Compound; Symmetry; Theory; Result
VCoS2; Pnma; DFT-r2SCAN; "quadrupole coupling size (V) 2.54 MHz; highest NQR line (V) 0.503 MHz"
Zn4AgNi; C2/m; DFT-r2SCAN; volume 14 Å³/atom
Zn2Pd8S; Immm; DFT-r2SCAN; "permittivity at 633 nm (ε1) -2.7; permittivity at 633 nm (ε2) 22"
C10H15N5O4; P21; r2SCAN+rVV10; "electrons per atom (filled shells, N 2p) 3.6; band centre from the valence band top (filled shells, N 2p) -4.61 eV"